DFT results

Compound & System & Method & Remark & Result \\
\hline
isolated neutral Kr–Ru diatomic system & head-on approach along the lowest potential curve found, at the stated c.m. energy & scalar-relativistic CCSD(T) & not checked against measurements & distance of closest approach (at 3000 eV) 0.4637 Å \\
isolated neutral Ti–Mo diatomic system & head-on approach along the lowest potential curve found, at the stated c.m. energy & scalar-relativistic CCSD(T) & not checked against measurements & distance of closest approach (at 1 eV) 1.584 Å; distance of closest approach (at 3 eV) 1.516 Å; distance of closest approach (at 10 eV) 1.389 Å; distance of closest approach (at 30 eV) 1.225 Å; distance of closest approach (at 100 eV) 1.004 Å; distance of closest approach (at 300 eV) 0.800 Å \\
an isolated pair of neutral Mo and Hg atoms & lowest electronic state found, head-on collision, by centre-of-mass energy & scalar-relativistic PBE0 & not checked against measurements & distance of closest approach (at 1000 eV) 0.738 Å; distance of closest approach (at 3000 eV) 0.539 Å \\
isolated neutral Cr–Pb diatomic system & head-on approach along the lowest potential curve found, at the stated c.m. energy & scalar-relativistic Hartree-Fock & not checked against measurements; lacks spin-orbit coupling, which matters here & distance of closest approach (at 1 eV) 2.253 Å; distance of closest approach (at 3 eV) 2.059 Å; distance of closest approach (at 10 eV) 1.772 Å; distance of closest approach (at 30 eV) 1.485 Å; distance of closest approach (at 100 eV) 1.176 Å \\
isolated neutral Ni–Br diatomic system & head-on approach along the lowest potential curve found, at the stated c.m. energy & scalar-relativistic r²SCAN & not checked against measurements & distance of closest approach (at 1 eV) 1.638 Å; distance of closest approach (at 3 eV) 1.571 Å; distance of closest approach (at 10 eV) 1.429 Å; distance of closest approach (at 30 eV) 1.237 Å; distance of closest approach (at 100 eV) 0.998 Å; distance of closest approach (at 300 eV) 0.794 Å \\
isolated neutral S–Ga diatomic system & head-on approach along the lowest potential curve found, at the stated c.m. energy & scalar-relativistic MP2 & not checked against measurements & distance of closest approach (at 1 eV) 1.579 Å; distance of closest approach (at 3 eV) 1.520 Å; distance of closest approach (at 10 eV) 1.385 Å; distance of closest approach (at 30 eV) 1.188 Å; distance of closest approach (at 100 eV) 0.921 Å; distance of closest approach (at 300 eV) 0.701 Å \\
isolated neutral O–F diatomic system & head-on approach along the lowest potential curve found, at the stated c.m. energy & scalar-relativistic ωB97M-V & not checked against measurements; the basis may hold a barely bound electron too tightly & distance of closest approach (at 30 eV) 0.765 Å \\
an isolated pair of neutral Cr and Hg atoms & lowest electronic state found, head-on collision, by centre-of-mass energy & scalar-relativistic Hartree-Fock & not checked against measurements & distance of closest approach (at 1 eV) 2.408 Å; distance of closest approach (at 3 eV) 2.101 Å; distance of closest approach (at 10 eV) 1.769 Å; distance of closest approach (at 30 eV) 1.465 Å; distance of closest approach (at 100 eV) 1.140 Å; distance of closest approach (at 300 eV) 0.882 Å \\
an isolated pair of neutral Co and Y atoms & lowest electronic state found, head-on collision, by centre-of-mass energy & scalar-relativistic ωB97M-V & not checked against measurements & distance of closest approach (at 1 eV) 1.659 Å; distance of closest approach (at 3 eV) 1.560 Å; distance of closest approach (at 10 eV) 1.404 Å; distance of closest approach (at 30 eV) 1.223 Å; distance of closest approach (at 100 eV) 0.997 Å; distance of closest approach (at 300 eV) 0.797 Å \\
isolated neutral Ge–Rb diatomic system & head-on approach along the lowest potential curve found, at the stated c.m. energy & scalar-relativistic ωB97M-V & not checked against measurements & distance of closest approach (at 1000 eV) 0.612 Å; distance of closest approach (at 3000 eV) 0.4266 Å \\
isolated neutral Y–Hg diatomic system & head-on approach along the lowest potential curve found, at the stated c.m. energy & scalar-relativistic r²SCAN & not checked against measurements & distance of closest approach (at 1000 eV) 0.728 Å; distance of closest approach (at 3000 eV) 0.530 Å \\
isolated neutral H–Cl diatomic system & head-on approach along the lowest potential curve found, at the stated c.m. energy & scalar-relativistic LDA & not checked against measurements & distance of closest approach (at 1000 eV) 0.1215 Å; distance of closest approach (at 3000 eV) 0.0567 Å \\
an isolated pair of neutral Si and Pt atoms & lowest electronic state found, head-on collision, by centre-of-mass energy & scalar-relativistic r²SCAN & not checked against measurements; lacks spin-orbit coupling, which matters here & distance of closest approach (at 1 eV) 1.590 Å; distance of closest approach (at 3 eV) 1.545 Å; distance of closest approach (at 10 eV) 1.436 Å; distance of closest approach (at 30 eV) 1.270 Å; distance of closest approach (at 100 eV) 1.037 Å; distance of closest approach (at 300 eV) 0.809 Å \\
isolated neutral C–As diatomic system & head-on approach along the lowest potential curve found, at the stated c.m. energy & scalar-relativistic r²SCAN & not checked against measurements & distance of closest approach (at 1000 eV) 0.3709 Å; distance of closest approach (at 3000 eV) 0.2262 Å \\
an isolated pair of neutral Ar and Sc atoms & lowest electronic state found, head-on collision, by centre-of-mass energy & scalar-relativistic r²SCAN & not checked against measurements & distance of closest approach (at 1 eV) 2.235 Å; distance of closest approach (at 3 eV) 1.924 Å; distance of closest approach (at 10 eV) 1.607 Å; distance of closest approach (at 30 eV) 1.302 Å; distance of closest approach (at 100 eV) 0.963 Å; distance of closest approach (at 300 eV) 0.720 Å \\
isolated neutral Ba–Hf diatomic system & head-on approach along the lowest potential curve found, at the stated c.m. energy & scalar-relativistic PBE0 & not checked against measurements; lacks spin-orbit coupling, which matters here & distance of closest approach (at 1 eV) 2.258 Å; distance of closest approach (at 3 eV) 2.094 Å; distance of closest approach (at 10 eV) 1.847 Å; distance of closest approach (at 30 eV) 1.578 Å; distance of closest approach (at 100 eV) 1.274 Å; distance of closest approach (at 300 eV) 1.006 Å \\